Calculated properties

We ran r²SCAN on orthorhombic BeSnAs2 (Pna21) and found that its formation energy per atom is -0.24 eV per atom.
When monoclinic Na2FeAlO4 (Pc) is calculated with r2SCAN+U, the formation energy per atom is -2.31 eV per atom.
When monoclinic Sc6Cu2O (P21/c) is calculated with r2SCAN+rVV10, the formation energy per atom is -0.88 eV per atom.
We ran r2SCAN+rVV10 on triclinic Pt3Rh6Se16 (P-1) and found that its formation energy per atom is -0.45 eV per atom.
We ran r²SCAN on cubic Y2PdPb6 (Fm-3m) and found that its formation energy per atom is -0.20 eV per atom.
When tetragonal SrMgSi (P4/nmm) is calculated with vdW-DF-cx, the formation energy per atom is -0.45 eV per atom.
When tetragonal Re2Au4Al2Si (I4/mmm) is calculated with r²SCAN, the formation energy per atom is -0.18 eV per atom.
We ran GGA-PBEsol on Li2ZnTi3O8 (P4332) and found that its formation energy per atom is -2.69 eV per atom.
We ran r2SCAN+rVV10 on monoclinic Rb3(SH)2(SeH) (P21/m) and found that its formation energy per atom is -0.88 eV per atom.
We ran r2SCAN+rVV10 on orthorhombic Be4Ga3Ge2As3Te4 (P2221) and found that its formation energy per atom is -0.35 eV per atom.
We ran HSE on triclinic Mg2In3S6 (P1) and found that its formation energy per atom is -0.97 eV per atom.
We ran r2SCAN+rVV10 on TiS2 (C2/m) and found that its formation energy per atom is -1.48 eV per atom. As measured, TiS2 (hexagonal, P-3m1) has a formation enthalpy of -407.1 kJ/mol (298 K).
When cubic Ca8Pt (Fm-3m) is calculated with r²SCAN, the formation energy per atom is -0.28 eV per atom.
We ran r²SCAN on orthorhombic BaHfZrOs3PtAl2 (Pmmn) and found that its formation energy per atom is -0.66 eV per atom.
We ran r²SCAN on CaCu2Sn (Fm-3m) and found that its formation energy per atom is -0.21 eV per atom.
We ran r2SCAN+rVV10 on In17N12 (R3m) and found that its formation energy per atom is -0.10 eV per atom.
We ran r2SCAN+rVV10 on Sn2GeO6 (Pbcn) and found that its formation energy per atom is -1.89 eV per atom.
We ran r²SCAN on monoclinic LiBa24Sb6I29 (Cm) and found that its formation energy per atom is -1.84 eV per atom.
We ran r²SCAN on tetragonal CdZnBe2Te4 (I-4) and found that its formation energy per atom is -0.49 eV per atom.
We ran r²SCAN on trigonal La4Ni3Ir (P-3m1) and found that its formation energy per atom is -0.40 eV per atom.
We ran r²SCAN on Zr4Pd3CuPb4 (P-43m) and found that its formation energy per atom is -0.50 eV per atom.
When tetragonal NiCu12Ga3 (P4/mmm) is calculated with r²SCAN, the formation energy per atom is -0.09 eV per atom.
When tetragonal SrAgSF (P4/nmm) is calculated with r2SCAN+rVV10, the formation energy per atom is -2.30 eV per atom.
We ran r²SCAN on tetragonal VFe2Co3Pd6 (P4/mmm) and found that its formation energy per atom is -0.13 eV per atom.
We ran r²SCAN on tetragonal V7Mn6Fe2 (I4/mmm) and found that its formation energy per atom is -0.21 eV per atom.
We ran r²SCAN on orthorhombic Sr3ThAl8 (Pmma) and found that its formation energy per atom is -0.32 eV per atom.
We ran HSE on triclinic CaMn3GaAl7Te16 (P1) and found that its formation energy per atom is -0.66 eV per atom.
We ran r²SCAN on orthorhombic La2NiSi (Pmmn) and found that its formation energy per atom is -0.62 eV per atom.
We ran r²SCAN on rhombohedral Ba3Ni17Ga10 (R-3m) and found that its formation energy per atom is -0.29 eV per atom.
We ran r²SCAN on tetragonal Ir3AsP (I4/mmm) and found that its formation energy per atom is -0.30 eV per atom.
When rhombohedral Y2Re3Ir (R-3m) is calculated with r²SCAN, the formation energy per atom is -0.38 eV per atom.
We ran r2SCAN+rVV10 on orthorhombic AgZnAlTe3 (C2221) and found that its formation energy per atom is -0.43 eV per atom.